Cu₂NiSe₃ [P6̄m2]
functional: DFT (PBEsol)
density of electronic states g(E) within roughly 0.4 eV on either side of the Fermi level: 0.692 states/eV per atom

RuCo₃Si₈ [R3̄m], under 8 GPa
functional: DFT (r2SCAN)
density of electronic states g(E) within roughly 0.4 eV on either side of the Fermi level: 0.304 states/eV per atom

orthorhombic TiNiSi [Pnma], -1% biaxial strain in the (001) plane
functional: DFT-LDA
density of electronic states g(E) within roughly 0.4 eV on either side of the Fermi level: 0.488 states/eV per atom
strain energy: 2.717 meV/atom
mean in-plane stress σ_∥ (positive = tensile): -3.690 GPa

NbNiSi₂ [Pmm2]
functional: SCAN
density of electronic states g(E) within roughly 0.4 eV on either side of the Fermi level: 0.407 states/eV per atom

PdCrO₂ [C2/m], [010] axis strained uniaxially by +3%
functional: DFT (r2SCAN)
remark: doubtful: the average over energy may be far from the value at the Fermi level itself, and can even change the other way
density of electronic states g(E) within roughly 0.4 eV on either side of the Fermi level: 0.173 states/eV per atom

In₃Cu₅O₄ [C2/m]
functional: PBEsol+D3(BJ)
density of electronic states g(E) within roughly 0.4 eV on either side of the Fermi level: 0.247 states/eV per atom

ScTaMn4 [P-6m2], +0.8% biaxial strain in the (0001) plane
functional: DFT (PBE)
density of electronic states g(E) within roughly 0.4 eV on either side of the Fermi level: 1.288 states/eV per atom

V₂MoS₆ [P4₂/mnm], under 5 GPa
functional: WC
density of electronic states g(E) within roughly 0.4 eV on either side of the Fermi level: 0.689 states/eV per atom

GeCTe₄ [C2], under 2 GPa
functional: DFT (r2SCAN)
density of electronic states g(E) within roughly 0.4 eV on either side of the Fermi level: 0.351 states/eV per atom

Sn2Si4C5Ge [Pm]
functional: DFT (r2SCAN)
density of electronic states g(E) within roughly 0.4 eV on either side of the Fermi level: 0.085 states/eV per atom

WNbO₄ [Pmmm], at the lattice parameters of WIrO₄
functional: DFT (PBEsol)
remark: doubtful: the average over energy may be far from the value at the Fermi level itself, and can even change the other way
density of electronic states g(E) within roughly 0.4 eV on either side of the Fermi level: 0.622 states/eV per atom

TiV₃O₈ [P2/m]
functional: DFT (PBEsol)
density of electronic states g(E) within roughly 0.4 eV on either side of the Fermi level: 0.476 states/eV per atom
spin polarization ratio near the Fermi energy: 76.24 %
maximum local spin moment: 1.133 μ_B

RuMn₃O₈ [Pm], [100] axis strained uniaxially by -0.8%
functional: DFT (PBE)
remark: not the ground state; doubtful
density of electronic states g(E) within roughly 0.4 eV on either side of the Fermi level: 0.237 states/eV per atom
spin polarization ratio near the Fermi energy: 37.25 %
maximum local spin moment: 2.781 μ_B
strain energy: 0.231 meV/atom
uniaxial stress (+ tensile, − compressive): -0.569 GPa

Mg7CuO8 [P2/m]
functional: DFT (PBE)
density of electronic states g(E) within roughly 0.4 eV on either side of the Fermi level: 0.147 states/eV per atom
spin polarization ratio near the Fermi energy: -84.09 %
maximum local spin moment: 0.596 μ_B

W₃MoGeSi₇ [Cm], (001) biaxial strain, ε = +1.2%
functional: r2SCAN+rVV10
density of electronic states g(E) within roughly 0.4 eV on either side of the Fermi level: 0.116 states/eV per atom

TiMoS₅ [Pmn2₁], under 4 GPa
functional: DFT (PBEsol)
density of electronic states g(E) within roughly 0.4 eV on either side of the Fermi level: 0.571 states/eV per atom

CaMg₁₄Nb [P6̄m2], (0001) in-plane biaxial strain of +1.6%, no out-of-plane cell relaxation
functional: DFT (PBE)
density of electronic states g(E) within roughly 0.4 eV on either side of the Fermi level: 0.618 states/eV per atom

Mn₂CoNi [Pmmm], under 4 GPa
functional: DFT (PBEsol)
density of electronic states g(E) within roughly 0.4 eV on either side of the Fermi level: 1.246 states/eV per atom
maximum local spin moment: 2.106 μ_B

CaMg₄Sc [P6̄m2]
functional: DFT (PBEsol)
density of electronic states g(E) within roughly 0.4 eV on either side of the Fermi level: 0.944 states/eV per atom

Ti4PtNi3Si4 [Pm], -1.2% biaxial strain in the (001) plane
functional: vdW-DF-cx
remark: doubtful: the average over energy may be far from the value at the Fermi level itself, and can even change the other way
density of electronic states g(E) within roughly 0.4 eV on either side of the Fermi level: 0.495 states/eV per atom

yavapaiite-type BaMoP₂O₈, (001) biaxial strain, ε = +0.8%
functional: DFT (PBE)
remark: doubtful
density of electronic states g(E) within roughly 0.4 eV on either side of the Fermi level: 0.229 states/eV per atom
spin polarization ratio near the Fermi energy: 99.67 %

KSrHfBiO₆ [P4/nmm]
functional: LAK
remark: doubtful
density of electronic states g(E) within roughly 0.4 eV on either side of the Fermi level: 0.059 states/eV per atom

W₃NbS₄Te₄ [Pm]
functional: r2SCAN+D3(BJ)
density of electronic states g(E) within roughly 0.4 eV on either side of the Fermi level: 0.333 states/eV per atom

WTa₃Se₄Te₄ [P3m1], [0001] axis strained uniaxially by +0.5%
functional: DFT-LDA
remark: doubtful
density of electronic states g(E) within roughly 0.4 eV on either side of the Fermi level: 0.595 states/eV per atom